| Crystal | Symmetry | Functional | Result |
|---|---|---|---|
| GaPd6Hf | #123 | r2SCAN meta-GGA | d_NN(Pd–Ga) 2.75 angstrom; minimum Pd–Pd interatomic distance 2.75 angstrom; d_NN(Hf–Pd) 2.80 angstrom |
| RhCoP | #216 | r2SCAN meta-GGA | d_NN(Co–P) 2.31 angstrom; d_NN(Rh–P) 2.31 angstrom |
| Pt2SbS4 | #88 | r2SCAN meta-GGA | d_NN(Pt–S) 2.30 angstrom; d_NN(Sb–S) 2.77 angstrom |
| Cs6O2Te | #157 | r2SCAN+rVV10 | d_NN(Cs–O) 2.83 angstrom; d_NN(Cs–Te) 3.90 angstrom |
| Fe5ZnAl6 | Cmmm | r2SCAN meta-GGA | d_NN(Fe–Al) 2.58 angstrom; d_NN(Fe–Zn) 2.60 angstrom; minimum Al–Al interatomic distance 2.61 angstrom |
| Pt3PdBa2 | #166 | r2SCAN meta-GGA | minimum Pt–Pt interatomic distance 2.81 angstrom; d_NN(Pd–Pt) 2.85 angstrom; d_NN(Ba–Pd) 3.30 angstrom |
| AgK2Br3 | #62 | r2SCAN+rVV10 | d_NN(Ag–Br) 2.68 angstrom; d_NN(K–Br) 3.23 angstrom |
| Ba8SrPd4 | C2/m | r2SCAN meta-GGA | d_NN(Ba–Pd) 3.17 angstrom; d_NN(Ba–Sr) 4.61 angstrom |
| Sn3NiSr | #65 | r2SCAN meta-GGA | d_NN(Ni–Sn) 2.53 angstrom; d_NN(Sr–Sn) 3.40 angstrom |
| NbW6Mo5 | Immm | r2SCAN meta-GGA | d_NN(W–Mo) 2.72 angstrom; d_NN(Nb–W) 2.75 angstrom |
| NiY2Si2 | #12 | r2SCAN meta-GGA | d_NN(Ni–Si) 2.36 angstrom; d_NN(Y–Si) 2.91 angstrom |
| Sc2NiRhIn4 | Amm2 | r2SCAN meta-GGA | d_NN(Ni–In) 2.62 angstrom; d_NN(Rh–In) 2.70 angstrom; d_NN(Sc–Ni) 2.79 angstrom; d_NN(Sc–Rh) 2.82 angstrom |